## hydroxylated (101) face of α-cristobalite SiO2 with 4.9 OH nm⁻² present as single silanols, band of the bend of OH bonded to Si (mixed with the Si-O stretch of OH bonded to Si; motion of the slab's own bonds; 5 modes per cell) at the reacting site after the step O-SiMe3* + Al2Me6 → O-Al2Me5* + SiMe4 (earlier: SiMe3(NMe2) binds at O-H and loses NMe2 as HNMe2), 1.6 nm² cell
DFT-PBEsol results
remark: not checked against measurements; the product may have lower forms; rough, from few k-points
infrared intensity per cell, sum of the two in-plane polarizations: 820 km/mol